Q: What does LDA give for magnetite (Fe3O4) in Fd-3m?
A: The elastic constant C33 is 216 GPa, the elastic constant C44 is 63.3 GPa and the elastic constant C66 is 63.3 GPa.
Experiment gives Fe3O4 (Fd-3m) a C44 of 95.5 GPa (magnetite, spinel, single crystal, 298 K).

Task: estimate the rev-vdW-DF2 result for LuMnO3 in #185.
Answer: elastic constant C33 346 GPa, elastic constant C44 94.8 GPa and elastic constant C66 55.0 GPa